First-principles data

According to ωB97M-V//r2SCAN+rVV10, the reaction O-H* + MoO2Cl2 → O-MoO2Cl* + HCl at a full inhibitor layer of CF3C2H4SH (bound by CF3C2H4SH + OH* → C3H4SF3* + H2O; 2.7 per nm²) on amorphous Al2O3 with 7.2 OH per nm² (1.11 nm² cell) (remark: not checked against measurements; one patch of a glass that a learned potential made; the separated products may be too high; the slab has a lower form) has a ΔEr for non-interacting reactants going to non-interacting products of -0.42 eV.
According to r2SCAN+rVV10//rev-vdW-DF2, IrHCl₂(ads) → IrCl₂(ads) + H(ads) on the Ir(111) surface (remark: this method puts whole depositions too far uphill; a bond is so stretched that an adsorbate may be little more than its pieces) has a reaction energy for separately adsorbed reactants and products of 0.15 eV.
According to rev-vdW-DF2, the reaction CH* → C* + H* on Si-terminated C49-TiSi2(021) (axes a < c < b) (remark: not checked against measurements) has a reaction energy for separately adsorbed reactants and products of 0.19 eV.
According to r2SCAN+rVV10//rev-vdW-DF2, the conversion of adsorbed WHCl₅ and adsorbed hydrogen into adsorbed WCl₅ and adsorbed H₂ on W(110) (remark: this method puts whole depositions too far uphill; a pose with a barely broken bond is lower) has a reaction energy for separately adsorbed reactants and products of -0.06 eV.
At the RPBE//rev-vdW-DF2 level, WO₂I(ads) → WO₂(ads) + I(ads) on Si-terminated tetragonal WSi₂(112) (remark: this method puts whole depositions too far uphill; the surface itself rearranges) shows a reaction energy for separately adsorbed reactants and products of -0.06 eV.
At the rev-vdW-DF2 level, the reaction Mo(C6H6)2* → Mo(C6H6)* + C6H6* on Si-terminated tetragonal MoSi2(112) (remark: this method puts whole depositions too far uphill) shows a reaction energy for separately adsorbed reactants and products of -3.19 eV.
At the rev-vdW-DF2 level, Mo(NH₂)(CO)₃_ads → Mo(NH₂)(CO)₂_ads + CO_ads on Mo₂N(001) (β phase, Mo/N surface termination) (remark: this method puts whole depositions too far uphill; the surface itself rearranges) shows a reaction energy for separately adsorbed reactants and products of -0.76 eV.
According to RPBE//r2SCAN+rVV10, the reaction AsH2C(CH3)3(g) → AsHC(CH3)3* + H* (dissociative adsorption) at two neighbouring rebonded atoms at a step's foot (bare Si and bare Si) on adsorbate-free Si(001)-2×1 with SB steps in the rebonded configuration (4.73 nm² cell) (remark: not checked against measurements; a structure isn't fully relaxed; its electronic state is in doubt; the steps were kept buckled, though a level form with spins is lower in some methods) has an overall reaction energy, from the separated reactants to the product of -1.73 eV.
According to r2SCAN+rVV10, the etch step (*N)2(*NH)Si(NH2) + HBr(g) → (*N)2(*NH)SiBr + NH3(g) (HBr replacing NH2) on β-Si₃N₄(0001) surface with 6.0 NH₂ and 6.0 NH groups per nm² (1.50 nm² cell) (remark: not checked against measurements) has an energy change of reaction, separated reactants to products after desorption of -0.42 eV, an energy of the adsorbed product state with respect to the separated reactants of -0.70 eV and an energy of the desorbed gaseous product relative to its adsorbed state of 0.28 eV.
According to r2SCAN+rVV10//rev-vdW-DF2, the splitting of surface-bound PH into adsorbed hydrogen and phosphorus atoms on Ru(0001) (remark: not checked against measurements) has a reaction energy for separately adsorbed reactants and products of -0.63 eV.
According to RPBE//rev-vdW-DF2, H₂* + F* → HF* + H* on an Al-terminated Al₃Ta(110) slab (remark: not checked against measurements) has a reaction energy for separately adsorbed reactants and products of 1.40 eV.
According to optB88-vdW//rev-vdW-DF2, Si₂Cl₆* dissociation to 2 SiCl₃* on the Si termination of Mo₃Si(110) (remark: not checked against measurements) has a reaction energy for separately adsorbed reactants and products of -2.00 eV.
At the HSE06-D3(BJ)//r2SCAN+rVV10 level, the reaction EtSH → SEt* + H* (by S-H scission, opening one of the surface's Si-O bonds; EtSH = ethanethiol) on methylated a-SiO₂ representing SiOCH, with surface densities of 2.8 nm⁻² for Si-CH₃ and 1.4 nm⁻² for OH (1.45 nm² cell) (remark: not checked against measurements; one patch of a glass that a learned potential made; the slab may have a lower form) shows a reaction energy from the separated reactants to the adsorbed products of -0.45 eV.
According to r2SCAN+rVV10//rev-vdW-DF2, the breakup of surface-bound SiClOC(CH₃)(CHC(CH₃)(O)) into surface-bound acac and SiCl fragments on the PtSi(011) slab terminated by silicon (bulk cell edges b < a < c) (acac: acetylacetonate) (remark: not checked against measurements) has a reaction energy for separately adsorbed reactants and products of 0.84 eV.
According to RPBE//rev-vdW-DF2, the elementary step TiBr₄* + H* → TiBr₃* + HBr* on TiSi(210) with Si termination (b < c < a setting) (remark: this method puts whole depositions too far uphill) has a reaction energy for separately adsorbed reactants and products of 0.63 eV.
At the RPBE//rev-vdW-DF2 level, scission of surface-bound CCHCC into surface-bound CHC and C2 on Mo(110) (remark: not checked against measurements) shows a reaction energy for separately adsorbed reactants and products of -1.01 eV.